Simulation summary

NiAl3 intermetallic (Pmmm), point defect Ga_Al (next to 10 Al and 2 Ni), site fraction 1/24 by r2SCAN meta-GGA => substitution energy 0.13 eV
BaCaIr2O8 (C2) by DFT (PBEsol) => magnetization M 0.17 μB/atom
Ta3Nb2TiC6 (tantalum niobium titanium carbide) (P-1), point defect Ti_Ta (q = 0) (site 2 of 2), supercell of 24 atoms by r2SCAN meta-GGA => average outward relaxation of the first-neighbor shell around the defect -0.010 Å, greatest distance moved by any host atom 0.021 Å
ZrTaN3 (zirconium tantalum nitride) (Pnma), (001) face, 12.0 Å thick by r2SCAN+rVV10+SOC => valence band maximum below the vacuum level 5.18 eV
Nb4Mo5 intermetallic (P-3m1), point defect V_Mo (q = 0) (next to 1 Mo and 7 Nb), supercell of 36 atoms, under niobium-rich conditions by r2SCAN meta-GGA => defect formation enthalpy ΔH_f 3.00 eV
SrMg11Ni intermetallic (P-1), point defect V_Mg (q = 0) (next to 10 Mg), 26-atom supercell, elemental reference states by DFT (PBEsol) => defect formation enthalpy ΔH_f 0.68 eV
KCaCl3 (potassium calcium chloride) (Cmcm), point defect Sr_Ca, site fraction 1/6 by MACE-MPA-0 (machine-learned potential) => substitution energy -0.10 eV
Ca3Ga4Al2 (C2/m), neutral C interstitial, 27-atom cell, from the pure elements by DFT-LDA (remark: doubtful: it includes the strain energy of another functional's geometry) => defect formation enthalpy ΔH_f 1.80 eV
Mo4InGeC2 (P-6m2), (11-20) face, 7.8 Å thick by DFT-LDA => work function 4.57 eV
Mg3LaY2Ag3 intermetallic (Amm2) by r2SCAN meta-GGA => volume per atom 24.4 Å³/atom
Hf2Ti2S5Se3 (Pm), Te substituting for Se (site 1 of 3), 1 in 6 by HSE06+D3(BJ) => calculated largest energy gap near the Fermi level 0.351 eV, calculated gap between the highest occupied and lowest unoccupied levels 0.351 eV
monoclinic InVO4 (C2/m), point defect Ge_V (site 1 of 2), site fraction 1/4 by DFT-LDA => total spin moment per cell 1 μB, maximum atom-resolved spin moment 0.310 μB
HfZr3N2 (hafnium zirconium nitride) (Amm2), (010) face, 3.8 Å thick by DFT-LDA (remark: doubtful: it includes the strain energy of another functional's geometry) => surface energy per unit area 2.48 J/m2
KCuTe (potassium copper telluride), thin film exposing the (11-20) face, ca. 11 Å thick, in the ordered crystal's own setting, outermost K sites occupied by Cs by HISS => valence band maximum below the vacuum level 4.11 eV
Cs3H2F (I4/mmm), (110) face, 9.2 Å thick by WC => valence band maximum below the vacuum level 2.80 eV
MgRhZn intermetallic, thin film exposing the (001) face, film thickness ~14 Å, plane indexed on the ordered lattice by HSE06 hybrid DFT => calculated band gap 0.00 eV
CdZn7S6Te2 (P3m1), point defect Zn_i (q = 0), 48-atom supercell, elemental reference states by HSE06 hybrid DFT => defect formation enthalpy ΔH_f 2.53 eV
LaPbO2Cl (P21/m), point defect Ba_La, site fraction 1/6 by r2SCAN meta-GGA => substitution energy 3.59 eV
Rb2TlBr3 (rubidium thallium bromide) (Immm), (100) face, 9.5 Å thick by HSE06 hybrid DFT => average nearest-neighbor distance ⟨d_NN⟩ 3.242 Å, film thickness measured between the outermost atomic centers 7.299 Å, smallest interatomic separation 3.133 Å
NbRuPt2 intermetallic (P4/mmm) by r2SCAN meta-GGA => density of states within about 0.4 eV of the Fermi energy 0.558 states/eV per atom
GeSb2Te4 (R3m), point defect Li_Ge, site fraction 1/4 by MACE-MPA-0 (machine-learned potential) (remark: doubtful: it includes the strain energy of another functional's geometry) => substitution energy -0.84 eV
Ta2Si (Pnma), neutral Si-on-Ta antisite (9-fold site), 24-atom cell by revTPSS => density of states within about 0.4 eV of the Fermi energy 0.372 states/eV per atom
In8Te3Se3S2 (Pm), neutral S-on-In antisite (site 8 of 8), 32-atom cell by r2SCAN+D3(BJ) => average outward relaxation of the first-neighbor shell around the defect -0.030 Å, greatest distance moved by any host atom 0.669 Å
hexagonal LaBr3 (P63/m), (0001) surface, 6.7 Å film by r2SCAN+D4 => E_vac − E_CBM 3.60 eV